Simulation summary

* Sr2BaNa3Sb2As (Amm2, no. 38): r2SCAN+rVV10 number of 4s electrons per arsenic atom in filled states 1.8, arsenic 4s band centre (filled states only, valence band top at zero) -9.25 eV, number of 4p electrons per arsenic atom in filled states 4.8, arsenic 4p band centre (filled states only, valence band top at zero) -1.14 eV
* Be2CeKH8 (R-3m, no. 166): r2SCAN number of 3p electrons per potassium atom in filled states 6.0, potassium 3p band centre (filled states only, valence band top at zero) -13.95 eV, number of 5d electrons per cerium atom in filled states 1.6, cerium 5d band centre (filled states only, valence band top at zero) -4.14 eV, number of 4f electrons per cerium atom in filled states 1.2, cerium 4f band centre (filled states only, valence band top at zero) -0.35 eV
* NbAgRb2Te4 (Fddd, no. 70): r2SCAN+rVV10 number of 4p electrons per rubidium atom in filled states 6.0, rubidium 4p band centre (filled states only, valence band top at zero) -11.14 eV, number of 4d electrons per silver atom in filled states 9.8, silver 4d band centre (filled states only, valence band top at zero) -4.09 eV, number of 4d electrons per niobium atom in filled states 4.2, niobium 4d band centre (filled states only, valence band top at zero) -2.12 eV
* Na3Ce2AcS6 (C2/m): r2SCAN+rVV10 number of 5d electrons per cerium atom in filled states 1.7, number of 4f electrons per cerium atom in filled states 1.2, cerium 4f band centre (filled states only, valence band top at zero) -0.28 eV, number of 6d electrons per actinium atom in filled states 1.8, number of 5f electrons per actinium atom in filled states 0.4, actinium 5f band centre (filled states only, valence band top at zero) -2.84 eV
* Ag2Ca3Si4O14 (C2/c, no. 15): r2SCAN number of 4d electrons per silver atom in filled states 9.1, silver 4d band centre (filled states only, valence band top at zero) -3.79 eV, number of 3p electrons per silicon atom in filled states 0.9, silicon 3p band centre (filled states only, valence band top at zero) -4.86 eV, number of 2p electrons per oxygen atom in filled states 5.2, oxygen 2p band centre (filled states only, valence band top at zero) -3.06 eV
* SnIn3Au2 (R3m, no. 160): r2SCAN number of 5s electrons per tin atom in filled states 1.5, occupied Sn 5s band center relative to the Fermi level -7.17 eV, number of 5p electrons per tin atom in filled states 2.5, occupied Sn 5p band center relative to the Fermi level -3.52 eV
* C6H4N2O5 (P2_12_12_1, no. 19): r2SCAN+rVV10 number of 2p electrons per carbon atom in filled states 2.5, carbon 2p band centre (filled states only, valence band top at zero) -5.31 eV, number of 1s electrons per hydrogen atom in filled states 0.6, hydrogen 1s band centre (filled states only, valence band top at zero) -6.32 eV, number of 2p electrons per oxygen atom in filled states 4.5, oxygen 2p band centre (filled states only, valence band top at zero) -3.30 eV
* ZrBaGe3O9 (P-6c2, no. 188): r2SCAN number of 5p electrons per barium atom in filled states 6.0, barium 5p band centre (filled states only, valence band top at zero) -10.27 eV, number of 4d electrons per zirconium atom in filled states 1.7, zirconium 4d band centre (filled states only, valence band top at zero) -2.74 eV, number of 4s electrons per germanium atom in filled states 0.5, germanium 4s band centre (filled states only, valence band top at zero) -6.96 eV
* Ac3CeCs4Se8 (R-3m, no. 166): r2SCAN+rVV10 number of 5p electrons per cesium atom in filled states 6.0, cesium 5p band centre (filled states only, valence band top at zero) -9.15 eV, number of 5d electrons per cerium atom in filled states 1.6, number of 4f electrons per cerium atom in filled states 1.2, cerium 4f band centre (filled states only, valence band top at zero) -0.19 eV, number of 6d electrons per actinium atom in filled states 1.8
* CoCu2SiS4 (Pmn2_1, no. 31): r2SCAN number of 3d electrons per copper atom in filled states 9.7, copper 3d band centre (filled states only, valence band top at zero) -2.00 eV, number of 3d electrons per cobalt atom in filled states 7.5, cobalt 3d band centre (filled states only, valence band top at zero) -2.91 eV, number of 3p electrons per silicon atom in filled states 2.2, number of 3p electrons per sulfur atom in filled states 4.8
* CuCoY2C (P4/mmm, no. 123): r2SCAN number of 2p electrons per carbon atom in filled states 3.4, occupied C 2p band center relative to the Fermi level -3.53 eV
* CuVO3 (Cm): r2SCAN number of 3d electrons per copper atom in filled states 9.6, copper 3d band centre (filled states only, valence band top at zero) -1.03 eV, number of 3d electrons per vanadium atom in filled states 3.0, vanadium 3d band centre (filled states only, valence band top at zero) -4.80 eV, number of 2p electrons per oxygen atom in filled states 4.9, oxygen 2p band centre (filled states only, valence band top at zero) -4.85 eV
* Cu5Si (P4/mmm, no. 123): r2SCAN number of 3d electrons per copper atom in filled states 9.8, occupied Cu 3d band center relative to the Fermi level -3.33 eV, number of 3p electrons per silicon atom in filled states 3.2, occupied Si 3p band center relative to the Fermi level -5.48 eV
* Nb4Bi5AgO18 (Cm, no. 8): r2SCAN number of 4d electrons per niobium atom in filled states 2.5, niobium 4d band centre (filled states only, valence band top at zero) -4.38 eV, number of 2p electrons per oxygen atom in filled states 4.9, oxygen 2p band centre (filled states only, valence band top at zero) -3.05 eV
* GaCu2Ba2 (Immm, no. 71): r2SCAN number of 4p electrons per gallium atom in filled states 3.2, occupied Ga 4p band center relative to the Fermi level -1.96 eV
* BaSbP (P2_1/m, no. 11): r2SCAN+rVV10 number of 5p electrons per barium atom in filled states 6.0, occupied Ba 5p band center relative to the Fermi level -13.46 eV, number of 5s electrons per antimony atom in filled states 1.8, occupied Sb 5s band center relative to the Fermi level -8.86 eV, number of 5p electrons per antimony atom in filled states 3.7, occupied Sb 5p band center relative to the Fermi level -2.30 eV